Simulation summary

DFT (PBE) run on D022 Al3Ti (I4/mmm, no. 139) finished: density of states within about 0.4 eV of the Fermi level = 0.440 states/eV per atom
DFT (PBEsol) run on Hf2ZrNbO8 (Amm2), neutral O vacancy (site 5 of 6), 24-atom cell (remark: doubtful) finished: density of states within about 0.4 eV of the Fermi level = 0.229 states/eV per atom
DFT (PBE) run on VTaTiSi6 (P2, no. 3) finished: density of states within about 0.4 eV of the Fermi level = 0.317 states/eV per atom
optB88-vdW run on Sn2Ag3Li3 (Pmm2, no. 25), neutral Sn monovacancy (site 1 of 2), 32-atom supercell, -1% in-plane biaxial strain, (001)-oriented in the ordered crystal's frame finished: density of states within about 0.4 eV of the Fermi level = 0.286 states/eV per atom
DFT (PBEsol) run on CoCuAl4 (P4/mmm), neutral Cu vacancy, 24-atom cell finished: density of states within about 0.4 eV of the Fermi level = 0.459 states/eV per atom
rev-vdW-DF2 run on Ge4CSi3 (P3m1, no. 156) finished: density of states within about 0.4 eV of the Fermi level = 0.104 states/eV per atom, energy of mixing from Ge5Si3 and C5Si3 in the P3m1 structure = 289.4 meV/atom
DFT (PBE) run on Si4GeC3 (P-43m, no. 215) (remark: doubtful) finished: density of states within about 0.4 eV of the Fermi level = 0.118 states/eV per atom
DFT (PBEsol) run on MoWN2 (Cm, no. 8), neutral Mo monovacancy (site 2 of 2), supercell size: 24 atoms finished: density of states within about 0.4 eV of the Fermi level = 0.435 states/eV per atom
RPBE run on SnWS4 (Imma, no. 74) finished: density of states within about 0.4 eV of the Fermi level = 0.367 states/eV per atom
TPSS run on W3Ta2MoB2P2 (Pm) finished: density of states within about 0.4 eV of the Fermi level = 0.466 states/eV per atom
r2SCAN+D3(BJ) run on VMoS2Te2 (P3m1, no. 156), neutral vanadium-on-Mo antisite, supercell size: 24 atoms finished: density of states within about 0.4 eV of the Fermi level = 0.357 states/eV per atom, spin polarisation near the Fermi level = -10.63 %, net spin moment of the cell = 4.073 μB, largest spin moment on one atom = 0.886 μB
r2SCAN meta-GGA run on MoWTa (Cmmm, no. 65) finished: density of states within about 0.4 eV of the Fermi level = 0.478 states/eV per atom, energy of mixing from W2Mo and Ta2Mo in the Fmmm structure = -71.20 meV/atom
DFT-LDA run on LaPd2Si2 (I4/mmm), under +1.5% of biaxial strain in the (001) plane finished: density of states within about 0.4 eV of the Fermi level = 0.506 states/eV per atom
DFT-LDA run on TaSi3Ge4 (P-43m, no. 215), Al replacing Si, dopant: Al, 8.33% (remark: doubtful) finished: density of states within about 0.4 eV of the Fermi level = 0.318 states/eV per atom
PBE+D3 run on ZnGeCSe (R3m, no. 160) finished: density of states within about 0.4 eV of the Fermi level = 0.049 states/eV per atom
DFT (PBE) run on CoFeB (Fmmm, no. 69), C replacing B, dopant: C, 12.5% finished: density of states within about 0.4 eV of the Fermi level = 0.868 states/eV per atom, spin polarisation near the Fermi level = -34.53 %, net spin moment of the cell = 23.81 μB, largest spin moment on one atom = 1.992 μB